{"formula": "In3AlAs4 (indium aluminum arsenide)", "sg": "P-43m, No. 215", "case": "ruthenium atom occupying an indium lattice site, ordered phase of the alloy", "xc": "r²SCAN+rVV10", "d_min(Ru–As), q = +1 [Å]": 2.38, "magnitude of the Ru displacement from its lattice site for defect charge +1 [Å]": 0.02, "d_min(Ru–As), q = 0 [Å]": 2.40, "magnitude of the Ru displacement from its lattice site for defect charge 0 [Å]": 0.07}
{"formula": "alpha-diarsenic tritelluride", "case": "ruthenium at an interstitial site", "xc": "DD-RSH-CAM", "d_min(Ru–As), q = +2 [Å]": 2.38, "d_min(Ru–As), q = 0 [Å]": 2.42}